Computed values

AlSb, Cl interstitial defect; DD-RSH-CAM; d_min(Cl–Al), q = +1: 2.19 Å
monoclinic ordered Ga0.125Al0.875N [Cm, monoclinic], Cl substitutional on N, an ordered alloy, on the 4b site with 3 Al + 1 Ga neighbours at a mean 1.90 Å; DD-RSH-CAM; d_min(Cl–Al), q = +2: 2.27 Å; off-center distance of the Cl dopant, charge state +2: 0.07 Å; d_min(Cl–Al), q = +1: 2.26 Å; off-center distance of the Cl dopant, charge state +1: 0.10 Å; d_min(Cl–Al), q = 0: 2.25 Å; off-center distance of the Cl dopant, charge state 0: 0.13 Å
Al7BN8 [Cm], interstitial Cl, an ordered alloy; hybrid DFT (HSE06) (remark: the guest may have taken a host atom's site); d_min(Cl–Al), q = +3: 2.20 Å; d_min(Cl–Al), q = +2: 2.19 Å; d_min(Cl–Al), q = +1: 2.19 Å